DFT results

PBEsol gives SrCaO2 (I41/amd) (remark: without LO-TO splitting) a highest phonon wavenumber at q = 0 (without LO–TO splitting) of 348 1/cm.

SevenNet-0 (machine-learned potential) predicts that tetragonal AlCuMn (No. 129) (remark: without LO-TO splitting) has a highest phonon wavenumber at q = 0 (without LO–TO splitting) of 445 1/cm.